Computed values

- NiAs-type AlP (P63/mmc), -2.25% equibiaxial strain in (11-20), other strain components zero: HSE computed band gap 0.0 eV [experiment: unstrained AlP (zincblende, F-43m): band gap = 2.45 eV (298 K, indirect)]
- Mg2TiO4 (Imma), -2.4% equibiaxial strain in (010), other strain components zero: HSE computed band gap 5.2 eV
- Sc4Sb2PSe (P4/mmm): MS-PBEl computed band gap 0.0 eV
- rocksaline MgWN2: r²SCAN computed smallest direct gap 1.879 eV
- ScAgCr2O8 (I-4m2), at 12 GPa: GGA-PBEsol computed band gap 0.2 eV
- Au8Zn2Sn (C2/m): r²SCAN (remark: doubtful: the k-mesh, or the interpolation on it, may be too coarse) lattice constant a 14.83 Å, lattice constant b 4.037 Å, lattice constant c 6.713 Å
- SO4 (C2/c): rVV10 net moment 0.4 μB per atom
- C8H5ClN4 (P-1): rVV10 (remark: doubtful: the cell isn't fully relaxed) energy of formation 0.0 eV per atom
- USbBi (P4/nmm), +3.6% equibiaxial strain in (001), other strain components zero: HISS computed band gap 0.0 eV
- HfPo (F-43m): HSE (remark: doubtful: it includes the strain energy of another functional's geometry) energy of formation 0.6 eV per atom
- Zr2CoPdSi2 (C2/m): GGA-PBEsol density of states within about 0.2 eV of the Fermi level 0.532 states/eV per atom, shear modulus (Hill average) 104.7 GPa, Young's modulus (Hill average) 263.5 GPa, Poisson's ratio (Hill average) 0.259, longitudinal speed of sound in a polycrystal 6.627 km/s, transverse speed of sound in a polycrystal 3.782 km/s
- CaHfN2O8 (P-3): MACE-MPA-0 (machine-learned potential) energy of formation -1.4 eV per atom
- Rb2AgHoF6 (P4/mcc): r²SCAN (remark: doubtful: it includes the strain energy of another functional's geometry) energy of formation -3.2 eV per atom
- In4NSb3 (I-42m): PET-OMAD-S (machine-learned potential) energy of formation 0.0 eV per atom
- Al2S2Se (I41md): GGA-PBEsol lattice constant a 6.807 Å, lattice constant c 10.33 Å, density 2.734 g/cm³, mean distance to the nearest neighbour 2.288 Å
- CaCu2Ga (R-3m): OFR2 volume 19 Å³ per atom
- CrFe3Te4 (P-43m): PBEsol+DMFT largest lasting moment of a d shell in the paramagnet 2.154 μB, largest instantaneous moment of a d shell 2.590 μB
- Sr4CaS5 (I4/mmm): HSE computed band gap 3.5 eV
- Ta3O8 (Pmma), +1.5% uniaxial strain parallel to [010]: vdW-DF3-opt2 density of states within about 0.4 eV of the Fermi level 0.431 states/eV per atom
- LaPdPb (P-6m2), lattice parameters set to LaPdGa values: SCAN+rVV10 density of states within about 0.2 eV of the Fermi level 0.555 states/eV per atom, mean Fermi velocity 4.395 10⁵ m/s
- BeMg3S4 (P-43m): GGA-PBEsol lowest optical phonon at the zone centre (negative if imaginary) 115.7 cm⁻¹, mean electronic relative permittivity 4.460, long-wavelength refractive index (mean over directions) 2.112, birefringence (extraordinary less ordinary index) 0.000
- RbCd4P2As (R-3m): r²SCAN volume 26 Å³ per atom
- Cd3MnTe4 (R3m), moments aligned ferromagnetically: r²SCAN energy of formation -0.6 eV per atom
- VSn3S8 (P3m1): rev-vdW-DF2 computed band gap 0.0 eV